Compound, Space group, Theory, ρλ along the worst axis [×10⁻¹⁶ Ω m²]
NbZrGeC, P-3m1, r2SCAN, 27.1